Simulation summary

## InAs (F-43m) with Sc on 1.56% of the In sites (2.8×10²⁰ cm⁻³), periodic array of neutral dopants, at the undoped r2SCAN+rVV10 lattice, no spin-orbit coupling
TASK on r2SCAN geometries results
remark: not checked against measurements
calculated undoped host band gap: 0.655 eV
calculated E_LUMO − E_HOMO of the doped cell over the sampled k-points: 0.740 eV

## Zn2SnO4 (P4122) with W on 25% of the Sn sites (3.1×10²¹ cm⁻³), periodic array of neutral dopants, at the undoped r2SCAN lattice, no spin-orbit coupling
HSE06 on r2SCAN geometries results
remark: not checked against measurements
calculated undoped host band gap: 3.228 eV

## α-Ga2O3:Ce (R-3c) with Ce_Ga on 6.25% of Ga sites, 2.6×10²¹ cm⁻³, periodic dopants in charge state q = 0, undoped lattice parameters from r2SCAN, w/o SOC
r²SCAN results
remark: not checked against measurements
calculated undoped host band gap: 3.513 eV

## cubic BN (F-43m) containing 2.7×10²¹ cm⁻³ substitutional C on N sites (3.12% site fraction), neutral dopants in a periodic supercell, lattice constants fixed at the undoped r2SCAN values, -43m site symmetry, without SOC
TASK on r2SCAN geometries results
remark: not checked against measurements
calculated undoped host band gap: 5.444 eV

## Ge (Fd-3m) with Cd on 1.56% of the Ge sites (6.8×10²⁰ cm⁻³), periodic array of neutral dopants, at the undoped r2SCAN lattice, no spin-orbit coupling, conduction band edge taken at L
TASK on r2SCAN geometries results
remark: not checked against measurements; the band edge that is followed isn't the host's outermost in this method
calculated undoped host band gap: 0.785 eV